With r²SCAN with spin-orbit coupling, we obtain for thallium(I) selenide (P31m) a r²SCAN spin-splitting energy ΔE at the CBM of 25 meV, a valence-band-edge spin splitting calculated with r²SCAN of 4 meV and a valley splitting energy at the top of the valence band with the r2SCAN meta-GGA of 4 meV.
With r²SCAN with spin-orbit coupling, we obtain for CuZnTeI (I212121) a r²SCAN spin-splitting energy ΔE at the CBM of 0.000 meV, a r2SCAN share of the spin texture along one axis near the VBM of 97 %, a valence-band-edge spin splitting calculated with r²SCAN of 4 meV, a ΔSO (r2SCAN+SOC) of 0.418 eV and a linear spin-splitting coefficient at the conduction band minimum (r2SCAN) of 0.03 eV Å.
With r²SCAN with spin-orbit coupling, we obtain for Hg2SnSe4 (I-4) a r²SCAN spin-splitting energy ΔE at the CBM of 0.000 meV, a valence-band-edge spin splitting calculated with r²SCAN of 0.000 meV, a ΔSO (r2SCAN+SOC) of 0.294 eV, a r2SCAN Rashba coefficient αR at the CBM of 0.01 eV Å and a r2SCAN Rashba coefficient αR at the valence band maximum of 0.09 eV Å.
Calculations on Lu2AgCuTe4 (Cm) with r²SCAN with spin-orbit coupling yield a r²SCAN spin-splitting energy ΔE at the CBM of 2 meV, a r2SCAN Rashba coefficient αR at the CBM of 0.09 eV Å, a proportion of conduction band edge spin polarization along one axis, r2SCAN meta-GGA of 66 %, an overall proportion of CBM spin polarization along one axis from r2SCAN of 61 % and a valley splitting energy at the top of the valence band with the r2SCAN meta-GGA of 0.000 meV.